Calculated properties

Task: estimate the RPBE+D3 result for beta-silicon nitride (0001) (5.8 Å thin film).
Answer: CBM depth below vacuum 3.41 eV
In the lab, Si3N4 (amorphous) shows an electron affinity of 2 eV.

Task: estimate the PBE+D4 result for rhombohedral antimony (11-20) (8.8 Å thin film).
Answer: workfunction 4.37 eV
Measurements on Sb (R-3m) find a work function of 4.7 eV.

Task: estimate the GGA-PBE result for zinc manganese sulfide (ZnMnS2) [P3m1].
Answer: maximum local spin moment 4.165 μB

Task: estimate the GGA-PBE result for Sn substituting for Ta in B2TaNbO8 [I-4m2] (1 in 4).
Answer: energy of substitution 6.93 eV

Task: estimate the rev-vdW-DF2 result for Zn substituting for Tl (Zn_Tl) in O2SbTl [P4mm] (with 25% zinc and -2.25% equibiaxial strain parallel to (001) in the ordered crystal's frame).
Answer: a-axis lattice constant 3.715 Å, c lattice constant 5.239 Å, average nearest-neighbor distance at the 4-coordinate dopant site 2.080 Å and ΔV_atom/V_atom -2.910 %

Task: estimate the revTPSS result for a neutral Ga vacancy in GaAl3O6 [R3] (40-atom cell, from the pure elements) (remark: doubtful: it includes the strain energy of another functional's geometry).
Answer: formation energy 8.90 eV

Task: estimate the MACE-MPA-0 (machine-learned potential) result for SrCaTi2O6 [I-42m].
Answer: atomic volume 11.9 Å3/atom

Q: What does GGA-PBE give for a neutral As-on-P antisite defect (As_P) (site 3 of 4) in AsGaIn4P4 [Cm] (supercell of 30 atoms)?
A: The average outward relaxation of the first-neighbor shell around the defect is 0.068 Å and the largest atomic shift in the host crystal is 0.071 Å.